First-principles data

DFT (r2SCAN) predicts that strontium interstitial in hydrogenated SiCN glass, 39 at.% hydrogen (charge state q = 0, arithmetic mean over cells) (remark: the glass is a bond-switching model) has a Bader charge of strontium (Sr) at the beginning of the diffusion hop of 1.58 e, a total magnetisation at the starting point of the migration path of 0 μB, a distance between Sr and the closest neighboring atom in the initial configuration for migration of 2.45 Å and a distortion energy of the amorphous matrix in the initial state of migration of 4.66 eV. r2SCAN+rVV10 gives lanthanum-doped wurtzite GaN (16.7% of cation sites) ((0001) film, equibiaxial strain -1%, one SQS realization, cell contents Ga40La8N48) an average Bader charge per Ga atom of 1.63 e, an average Bader charge per La atom of 1.84 e and an average Bader charge per N atom of -1.67 e. LAK on r2SCAN geometries gives an H atom (of a hydroxyl; nearest O at 0.986 and 2.76 Å; its O has In at 2.15 Å (which has 5 O), In at 2.17 Å (6 O), In at 2.35 Å (5 O)) at interstitial H (charge -1; as a hydroxyl; nearest metals In at 2.4 Å, In at 2.5 Å, In at 2.6 Å, In at 2.7 Å and In at 2.9 Å) in a-InGaZnO (In:Ga:Zn = 10:1:1) (remark: such values missed their lab check, which had only other elements; a learned potential made the glass; the structure isn't a minimum in HSE06; it may ionize in a larger cell; metals trap two of the electrons, and in HSE06 such forms are almost never as stable as charge +1; includes a lasting rearrangement of the glass) a ²H quadrupole coupling constant C_Q of 0.234 MHz and an asymmetry ηQ of the quadrupole coupling tensor of 0.08. DFT (r2SCAN) gives an O atom (bonded to 1 In, 1 Ga and 1 Zn; 2.89 Å from the defect) at an O vacancy holding two H (charge 0; as two H on metals; the missing O was bonded to 1 In, 1 Ga and 2 Zn; nearest metals Ga at 1.8 Å, Zn at 2.0 Å, In at 2.2 Å, Zn at 2.3 Å and In at 3.6 Å) in amorphous InGaZnO4 (cooled at 270 K/ps) (remark: not checked against measurements; a learned potential made the glass; with the core hole its sign may differ) an initial-state O 1s core-level binding energy shift relative to the O average in the defect-free film of 0.35 eV and an initial-state O 1s core-level binding energy shift relative to the same atom in the defect-free structure of -0.01 eV.